| Crystal | Space group | Case | Method | Remark | Result |
|---|---|---|---|---|---|
| Al2BiSe4 | P4/nnc, tetragonal | selenium vacancy | DD-RSH-CAM | - | transition level above valence band (+2/0) 1.76 eV; transition level below conduction band (+2/0) 1.54 eV; transition level above valence band (0/-2) 1.94 eV; transition level below conduction band (0/-2) 1.36 eV; transition level above valence band (-2/-3) 2.65 eV; transition level below conduction band (-2/-3) 0.65 eV |
| ZrSr6O8 | Fm-3m, cubic | zirconium self-interstitial | DD-RSH-CAM | - | transition level above valence band (0/-1) 6.58 eV; transition level below conduction band (0/-1) 0.34 eV; transition level above valence band (-1/-2) 6.58 eV; transition level below conduction band (-1/-2) 0.34 eV |
| La4Zr3O12 | P1 | La vacancy, site 1a at 0.1 0.27 0.57 | r²SCAN with HSE06 band edges | further charges may be stable | transition level above valence band (-1/-3) 1.86 eV; transition level below conduction band (-1/-3) 3.61 eV |
| Sn2BeMgP4 | I-4, tetragonal | tin vacancy, Wyckoff position 2d (0, 0.5, 0.75) | r²SCAN with HSE06 band edges | further charges may be stable | transition level above valence band (+2/+1) 0.15 eV; transition level below conduction band (+2/+1) 1.73 eV; transition level above valence band (+1/0) 0.23 eV; transition level below conduction band (+1/0) 1.65 eV |
| NaPO3NH3 | P6_3, hexagonal | sulfur at the nitrogen position | HSE06 | - | transition level above valence band (+1/-1) 4.27 eV; transition level below conduction band (+1/-1) 2.79 eV |
| ordered SrSe0.25S0.75 | C2/m, monoclinic | lithium at the strontium position, Wyckoff 4i, at 0.37 0 0.13 in direct coordinates | DD-RSH-CAM | further charges may be stable | transition level above valence band (+2/+1) 0.64 eV; transition level below conduction band (+2/+1) 3.41 eV; transition level above valence band (+1/-1) 0.78 eV; transition level below conduction band (+1/-1) 3.27 eV |
| NaErS2 | R-3m | Fe on Er's site | HSE06 | 4f levels left out | transition level above valence band (+1/0) 0.06 eV; transition level below conduction band (+1/0) 3.19 eV; transition level above valence band (0/-1) 1.40 eV; transition level below conduction band (0/-1) 1.85 eV |
| HgCu2SiSe3S | Cm, monoclinic | magnesium at the copper position | r²SCAN with HSE06 band edges | - | transition level above valence band (+1/0) 1.07 eV; transition level below conduction band (+1/0) 0.01 eV |
| Ca4Al2Si2O11 | C2 | Al on Ca's site, site 4c at 0.24 0.51 0.22 | r²SCAN with HSE06 band edges | - | transition level above valence band (+1/0) 5.15 eV; transition level below conduction band (+1/0) 1.42 eV; transition level above valence band (0/-1) 5.44 eV; transition level below conduction band (0/-1) 1.13 eV |
| Mg4TeSe2S | P-4m2, tetragonal | sulfur vacancy | DD-RSH-CAM | further charges may be stable | transition level above valence band (+2/0) 1.80 eV; transition level below conduction band (+2/0) 1.84 eV; transition level above valence band (0/-1) 3.45 eV; transition level below conduction band (0/-1) 0.19 eV |
| δ-GeS2 | I4_1/acd, tetragonal | arsenic at the germanium position | r²SCAN+rVV10 with HSE06 band edges | - | transition level above valence band (+1/0) 1.71 eV; transition level below conduction band (+1/0) 1.65 eV; transition level above valence band (0/-1) 2.07 eV; transition level below conduction band (0/-1) 1.28 eV |
| LiTlS | P4/nmm | S on Tl's site | r²SCAN+rVV10 with HSE06 band edges | - | transition level above valence band (+1/-1) 0.53 eV; transition level below conduction band (+1/-1) 0.98 eV |